{"formula": "ilmenite-type CaSnO3", "xc": "HSE", "calculated E_g (direct) [eV]": 5.029, "median of the energy distribution of optical transitions [eV]": 10.73}
{"formula": "Zr8Co3Cu", "sg": "C222", "case": "-0.5% biaxial strain in the (010) plane", "xc": "r²SCAN", "largest Zr–ligand distance in the first coordination shell [Å]": 3.484, "strain perpendicular to the (010) plane [%]": 0.695}
{"formula": "orthorhombic Ge2SeTe", "sg": "Pmn2_1", "xc": "rev-vdW-DF2", "remark": "doubtful: the gap is so narrow that the bands may be inverted", "hole eff. mass (directional harmonic avg.) [m₀]": 0.262}
{"formula": "T′-La2CuO4", "sg": "I4/mmm", "case": "+1.6% biaxial strain in the (100) plane, other dimensions held", "xc": "PBEsol+DMFT", "calculated bandgap energy [eV]": 0.0}
{"formula": "cubic HfAuAg4", "sg": "F-43m", "xc": "LDA", "remark": "doubtful: it includes the strain energy of another functional's geometry", "E_f [eV/atom]": 0.0}
{"formula": "cubic VCu3", "sg": "Fm-3m", "xc": "N12", "E_f [eV/atom]": 0.2}
{"formula": "hexagonal CoNi5", "sg": "P-62m", "xc": "GGA-PBEsol", "K_0 [GPa]": 232}
{"formula": "tetragonal NdIrAs", "sg": "I4_1md", "xc": "MS-B86bl", "total magnetic moment per atom [Bohr magnetons per atom]": 1.1}